compound	space group	system	method	remark	result
a-InGaZnO (In:Ga:Zn = 1:1:2)	-	H atom (neighbours Zn at 1.69 Å (which has 3 O), Zn at 1.74 Å (4 O), In at 2.42 Å (4 O); nearest O at 2.71 and 2.74 Å) at an O vacancy holding one H (charge 0; as H on metal; the missing O was bonded to 1 In and 3 Zn; nearest metals Zn at 1.7 Å, In at 1.9 Å, Zn at 2.1 Å, Zn at 2.6 Å and Zn at 3.5 Å)	HSE06 on r2SCAN geometries	a learned potential made the glass; it may ionize in a larger cell; this form is never the stable one in HSE06	s-like net spin within the atom's PAW radius 0.029 electrons
Co	Fm-3m	free-standing 0.73 nm diameter [100] nanowire, 14 atoms per unit cell, T = 300 K, transport along the wire axis	r2SCAN on rescaled PBEsol geometries	not checked against measurements	ballistic Landauer conductance 7.35 G₀; ballistic electrical conductance divided by cross-section area 1.32 ×10¹⁵ S/m²; ballistic conductance per unit area relative to bulk 1.05; relative conductivity σ/σ_bulk (constant-τ approximation, same τ for both) 0.932; G↑/(G↑ + G↓) in the ballistic limit (↑ = majority spin) 46 %
clean TiN(100)	-	inhibitor layer of ethanethiol (bound by EtSH → C2H5S* + ½ H2), A = 1.78 nm² per cell	optB88-vdW//r2SCAN+rVV10	r2SCAN+rVV10 missed its lab check on layers' densities and losses	differential reaction energy per molecule between coverages of 0 and 0.6 nm⁻² -1.32 eV; differential reaction energy per molecule between coverages of 0.6 and 1.1 nm⁻² -1.37 eV; differential reaction energy per molecule between coverages of 1.1 and 1.7 nm⁻² -1.38 eV; differential reaction energy per molecule between coverages of 1.7 and 2.2 nm⁻² -1.37 eV; differential reaction energy per molecule between coverages of 2.2 and 3.4 nm⁻² -1.36 eV; differential reaction energy per molecule between coverages of 3.4 and 3.9 nm⁻² -1.33 eV
NiH + F⁺ + 2e⁻ channel in the electron ionization of gas-phase NiHF	-	-	ωB97M-V//ωB97X-D3(BJ)	not checked against measurements	thermochemical threshold Eth(0 K) 21.71 eV
interstitial oxygen in low-density amorphous InGaZnO4 (5.53 g/cm³)	-	at a site where it rests at charge 0 as a peroxide ion, with O bonded to Zn at 1.89 Å, In at 2.10 Å, and O bonded to Ga at 1.88 Å, Zn at 2.13 Å, Fermi level at the conduction band minimum, against ½O2	DD-PBE0	a learned potential made the glass; not checked against measurements, and a related check on crystals missed; one site in one model; includes a lasting rearrangement of the glass	energy required to form the defect in charge state -2 -1.60 eV
La/Al co-doped SrTiO3 perovskite (1 La replacing Sr and 1 Al replacing Ti per 4 f.u.)	-	most stable configuration considered, (110) epilayer with +2% biaxial strain, P1 symmetry, pseudocubic axes ordered so that a ≤ b, one domain, fixed cell, 0 K	LDA	the same calculation in r2SCAN+rVV10 missed its lab check; functionals disagree on how polar it is; for one orientation of the dopants; the cell is polar, so this may be a frozen ferroelectric's response; omits the quantum motion that keeps real SrTiO3 non-polar	secant permittivity along the film normal between ±1 MV/cm 112; out-of-plane polarization change ΔP⊥ under a field of 1 MV/cm applied in the stiffer sense 7.35 μC/cm2; stored energy density at an out-of-plane field of 1 MV/cm in the stiffer direction 3.35 J/cm³
HfCl2(OH) + Cl⁻ channel of DEA to gaseous HfCl3(OH)	-	-	r2SCAN-D4//ωB97X-D3(BJ)	not checked against measurements	thermochemical threshold Eth(0 K) 1.70 eV
slab model of the orthorhombic Pca21 ZrO2 (001) surface (free-standing, 6 cation layers)	-	polar along c, each face carrying 1 H2O per 27 Å² cell, with 1 H⁺ fewer on the positive face and 1 more on the negative face	HSE06 on r2SCAN+rVV10 geometries	not checked against measurements	surface energy (mean of both faces, relative to the crystal and free H2O at 0 K) 0.68 J/m^2; total energy referenced to the bulk monoclinic (P21/c) crystal and isolated H2O molecules at T = 0 K 251.2 meV per cation; polymorph energy of the bulk from which the slab was cut, measured from the monoclinic (P21/c) bulk 62.7 meV per cation
Pd2Si	P-62m	randomly placed interstitial O atoms, N_defects/N_sites = 3.2/100	r2SCAN on PBEsol geometries	many defects may have changed form on relaxing; a cell changed shape, which a film might not allow	approximate Si share of the projected DOS at the Fermi level 13 %; approximate Pd share of the projected DOS at the Fermi level 83 %; approximate O share of the projected DOS at the Fermi level 3 %
alpha-quartz SiO2	P3221	Os on Si's site, net spin 0 μB at charge 0 and 1 μB at charge -1, in a metastable form at charge -1	r2SCAN + one-dimensional multiphonon theory with HSE06 coupling	the spin is unsure; a lower electronic state was found; the carrier changes its orbital on the way; a real capture probably passes through an excited state; from an extrapolated curve; other routes probably dominate; such values missed their lab check badly, and real capture can be far faster	direct multiphonon hole capture cross-section at 300 K, charge state -1 3e-22 cm²
gas-phase dissociative electron attachment e⁻ + ZnCpMe → ZnMe⁻ + Cp	-	-	PBE0-D3(BJ)//ωB97X-D3(BJ)	not checked against measurements	thermochemical threshold Eth(0 K) 2.23 eV
Ru(0001), with a quarter layer of O in hcp hollows (2×2)	-	C atom (in C8H13Pt; bonded to H, 2 C and Pt; one of 4 alike) of the adsorbed product of the step Pt(MeCp)Me3 → Pt(MeCp)Me2* + Me*, coverage 0.99 per nm²	r2SCAN+rVV10	the product may have lower forms	C-H bond distance 1.08 Å; shortest C–C bond length 1.42 Å; C-C bond length (max) 1.43 Å; C-Pt bond distance 2.36 Å; height along the surface normal, measured from the adsorbate-free slab's topmost heavy atom 2.3 Å